Simulation summary

compound & space group & method & remark & energy of mixing from GaIn3N4 and GaSc3N4 in the Cm structure [meV/atom] \\
\hline
GaSc2InN4 & P1 & revPBE & doubtful: it includes the strain energy of another functional's geometry & 37.51 \\